Calculated properties

orthorhombic La2CoO4, P dopant on an O site (P_O) (6-fold site), substituted fraction x = 1/16
functional: DFT-HSE06
substitution energy: 6.64 eV

Ni4AuAl3 (P4/mmm), Pb dopant on an Al site (Pb_Al) (site 1 of 3), substituted fraction x = 1/12
functional: BLYP
remark: doubtful: it includes the strain energy of another functional's geometry
substitution energy: 3.61 eV

Ca2PtO4 (Pbam), N substituting for O (next to 2 Pt), 1 in 16
functional: DFT-PBEsol
substitution energy: 3.18 eV

AgCu2 (Cm), Zn substituting for Cu (site 3 of 6), 1 in 24
functional: DFT-PBEsol
substitution energy: -0.36 eV

Y4IrIn (F-43m), Ru substituting for Ir, 1 in 4
functional: DFT-HSE06
substitution energy: 1.19 eV

chalcopyrite AgGaS2 (I-42d), B substituting for Ga, 1 in 8
functional: MACE-MPA-0 (machine-learned potential)
substitution energy: 1.44 eV

SiC (P3m1), Cl dopant on a C site (Cl_C) (site 2 of 5), substituted fraction x = 1/20
functional: DFT (LDA)
remark: doubtful: it includes the strain energy of another functional's geometry
substitution energy: 3.75 eV

Ta3Al2C (P4132), Si substituting for Al, 1 in 8
functional: PET-OMAD-S (machine-learned potential)
substitution energy: -0.01 eV

Ba2MgZn3Ga4 (C222), Co dopant on a Zn site (Co_Zn) (5-fold site), substituted fraction x = 1/9
functional: DFT-HSE06
substitution energy: 1.51 eV

beta-InSe, C dopant on a Se site (C_Se), substituted fraction x = 1/16
functional: r2SCAN+D3(BJ)-ATM
remark: doubtful: it includes the strain energy of another functional's geometry
substitution energy: 5.08 eV

high-pressure UO3, Se dopant on an O site (Se_O) (site 1 of 3), substituted fraction x = 1/24
functional: DFT-HSE06
remark: doubtful: it includes the strain energy of another functional's geometry
substitution energy: 4.62 eV

Ni3In (Pm-3m), Ca dopant on a Ni site (Ca_Ni), substituted fraction x = 1/24
functional: DFT-r2SCAN
substitution energy: 1.26 eV

Cu2B2SSe3 (C2), Ag dopant on a Cu site (Ag_Cu), substituted fraction x = 1/8
functional: DFT-r2SCAN
substitution energy: 0.68 eV

Ti6Ga2C (P-62m), Ta dopant on a Ti site (Ta_Ti) (14-fold site), substituted fraction x = 1/18
functional: PET-OMAD-S (machine-learned potential)
substitution energy: 0.19 eV

TiMo2AlC2 (P6_3/mmc), Re dopant on a Mo site (Re_Mo), substituted fraction x = 1/16
functional: r2SCAN+SOC
remark: doubtful: it includes the strain energy of another functional's geometry
substitution energy: 0.51 eV

ZrCo4Au (F-43m), Al substituting for Co, 1 in 16
functional: r2SCAN+rVV10
substitution energy: -0.82 eV

Ca2Pt7GaP3 (F222), S dopant on a P site (S_P) (4-fold site), substituted fraction x = 1/12
functional: r2SCAN+SOC
remark: doubtful: it includes the strain energy of another functional's geometry
substitution energy: 0.26 eV

Cs2Ba3Cu2Sb2S10 (P-1), Ge substituting for Sb, 1 in 4
functional: MACE-MPA-0 (machine-learned potential)
substitution energy: 0.23 eV

Ca2PdCuP2 (P-6m2), Pt substituting for Pd, 1 in 4
functional: DFT-r2SCAN
substitution energy: -0.39 eV

Y3TaO7 (Cmcm), La dopant on an Y site (La_Y) (8-fold site), substituted fraction x = 1/12
functional: DFT-HSE06
substitution energy: -0.09 eV

PbSi3 (P-4m2), Ga dopant on a Pb site (Ga_Pb), substituted fraction x = 1/8
functional: optB88-vdW
substitution energy: -0.80 eV

Ca4IrO6 (R-3c), Ag dopant on a Ca site (Ag_Ca) (8-fold site), substituted fraction x = 1/16
functional: DFT-r2SCAN
substitution energy: 6.23 eV

In4Te2SeS (R3m), Bi substituting for Te (site 1 of 2), 1 in 8
functional: SevenNet-0+D3(BJ) (machine-learned potential)
substitution energy: 1.21 eV

Mg2Zn2S3Se (R3m), Cu dopant on a Zn site (Cu_Zn) (next to 4 S), substituted fraction x = 1/8
functional: SevenNet-l3i5 (machine-learned potential)
substitution energy: 1.52 eV